Computed values

At the r²SCAN level, a Zn atom (bonded to 4 O at 1.96 to 2.14 Å) in amorphous gallium-zinc oxide (1:5 Ga:Zn) (pristine, quenched model 7) (remark: such values missed their lab check; a learned potential made the glass; the sign means little, as η is near 1) shows a C_Q(⁶⁷Zn) of 21.4 MHz and a quadrupole asymmetry parameter η of 0.98.

At the PBEsol ΔSCF on r²SCAN+rVV10 geometries level, a surface O atom (bonded to O and 3 La; 2.6 Å below the adsorbate-free surface's top heavy atom) beside reacted Cl2 (split into 2 × Cl (on La)) on hydroxylated hexagonal La<sub>2</sub>O<sub>3</sub>(0001) (10.0 OH/nm²) (areal coverage of 0.83 per square nanometer) (remark: its lab check passed, but had no case like this; one of several forms of this termination; the surface is metastable, as it has a lower form; the substrate's O line converged slowly; other products may be lower; a little less sure, as it converged slowly) shows an O 1s core-level shift with respect to the substrate line of 2.71 eV.

According to LAK on r²SCAN geometries, an In atom (bonded to 5 O; to 6 O without the defect; 2.48 Å from the defect) at an O vacancy (charge +2; the missing O was bonded to 4 In; nearest metals In at 2.3 Å, In at 2.5 Å, In at 2.5 Å, In at 3.1 Å and In at 3.6 Å) in amorphous In-Ga-Zn-O (In:Ga:Zn = 10:1:1) (remark: such values missed their lab check, which had only other elements; a learned potential made the glass) has an indium-115 quadrupolar coupling C_Q of 361 MHz.

According to r²SCAN-D4/SMD//B3LYP-D4, Zr–O bond cleavage in Zr(OH)F<sub>2</sub>-OZr(OH)<sub>3</sub> (a cluster model of ZrO<sub>2</sub>) by H<sub>3</sub>PO<sub>4</sub> in aqueous solution (3 additional explicit water molecules, 1 M etchant, pathway in which the metal first binds the incoming group) (remark: this method missed its lab check; includes the metal's uptake of water; the metal may hold too few waters; forms with a further bridge, which can be much lower, were left out) has a Gibbs free energy of the third intermediate (bond intact, new non-water ligand on the metal) relative to the separated reactants at 25 °C of -136.7 kJ/mol, a TS4 Gibbs energy ΔG referenced to the separate reactants at 25 °C (Zr–O bond rupture) of -91.0 kJ/mol and a G<sub>rel</sub> of the product complex (25 °C, reference: infinitely separated reactants) of -109.4 kJ/mol.

At the r²SCAN+rVV10 level, the reaction W-O + HF → W-F + H-O of one molecule with one W-O bond in WO<sub>3</sub> in non-crystalline form (transition state for attack on a representative 1.93 Å W–O bond, attacked W coordinated by 6 O, leaving O by 2 W at 109° to that bond) (remark: a learned potential made the glass; its cells are open ones, with large voids; the attacked bond doesn't fully break) shows a QTAIM charge of the attacked W center of 3.10 e, a Bader charge on the leaving O atom of -1.12 e, a Bader charge q of the F from the incoming molecule of -0.70 e and a net Bader charge on the transferring H of 0.71 e.

At the HSE06 level, polar orthorhombic (Pca21) ZrO<sub>2</sub> with Eu on 6.25% of the cation sites and compensating vacancies on 1.56% of the O sites (zero external stress, one Zr<sub>30</sub>Eu<sub>2</sub>O<sub>63</sub> SQS supercell, one domain, index 1 for the long axis and 3 for the polar axis, pointing along P relative to fluorite) (remark: not checked against measurements) shows an elastic modulus C11 of 333 GPa, an elastic modulus C22 of 390 GPa, an elastic modulus C33 of 395 GPa, an elastic modulus C23 of 135 GPa, an elastic modulus C13 of 105 GPa and an elastic modulus C12 of 134 GPa.

According to ωB97X-D3(BJ), the gas-phase proton-transfer reaction Mo(CH<sub>3</sub>O)Cl<sub>3</sub> + CH<sub>3</sub>OH → Mo(CH<sub>3</sub>O)<sub>2</sub>Cl<sub>2</sub> + HCl has a S(TS) − S(separated reactants) at 298 K and 1 bar on the triplet path of -177.7 J/(mol K) and a zero-point correction to the triplet barrier height measured from the separated reactants of -8.0 kJ/mol.

At the BEEF-vdW on rev-vdW-DF2 geometries level, an ordered monolayer of the thiol C11H22S (R-SH → RS* + ½ H2, R = undec-10-enyl) on bare Au(111) surface (5.49 molecules/nm², 2 per cell) (remark: not checked against measurements; without the herringbone reconstruction) shows a work function of the unfunctionalized surface of 5.37 eV.

At the HISS level, an Al antisite on the As site in B3 AlAs (μ<sub>tot</sub>(q = -1) = 1 μB, μ<sub>tot</sub>(q = -2) = 0 μB) (remark: such values missed their lab check) shows a relaxation energy in charge state -1, from the equilibrium geometry of charge state -2 of 0.30 eV, a mean number of phonons emitted (Huang–Rhys factor) on relaxing in charge state -1 from the charge -2 geometry of 12, an effective phonon frequency ħΩ for charge state -1 in the -1/-2 configuration coordinate diagram of 24 meV, a relaxation energy in charge state -2, from the equilibrium geometry of charge state -1 of 0.32 eV, a mean number of phonons emitted (Huang–Rhys factor) on relaxing in charge state -2 from the charge -1 geometry of 11 and an effective phonon frequency ħΩ for charge state -2 in the -1/-2 configuration coordinate diagram of 27 meV.

According to r²SCAN, InAs (space group F-43m) (under uniaxial strain perpendicular to (110), in-plane lattice parameters fixed) has an elastic strain energy per atom under a tensile strain of 18% of 210.8 meV/atom, an elastic strain energy per atom under a tensile strain of 21% of 269.2 meV/atom, an elastic strain energy per atom under a tensile strain of 24% of 329.2 meV/atom, an elastic strain energy per atom under a tensile strain of 27% of 389.7 meV/atom and an elastic strain energy per atom under a tensile strain of 30% of 449.4 meV/atom.

At the RPBE-D3//r²SCAN+rVV10 level, acetic acid adsorbed on β-Si3N4(0001) with 6.0 Cl and 6.0 NH per nm² (coverage 0.67 per nm², intact) (remark: not checked against measurements) shows an adsorption energy, defined as E(adsorbate/surface) − E(surface) − E(free adsorbate) of -0.25 eV.

According to HSE06 (relaxed in HSE06) + transition-state theory with r²SCAN prefactors, a molecule of N<sub>2</sub> occupying an interstice of a low-density amorphous InGaZnO<sub>4</sub> network (mass density 5.53 g/cm³) (averaged over sites bordering voids) (remark: a learned potential made the glass; not checked against measurements; a lower hop is often missed; one hop doesn't show how mobile it is) has a log10 rate of the lowest-barrier N<sub>2</sub> diffusion hop, in s⁻¹, charge state 0, T = 100 °C of -13.9, a log10 rate of the lowest-barrier N<sub>2</sub> diffusion hop, in s⁻¹, charge state 0, T = 250 °C of -6.7 and a log10 rate of the lowest-barrier N<sub>2</sub> diffusion hop, in s⁻¹, charge state 0, T = 400 °C of -2.8.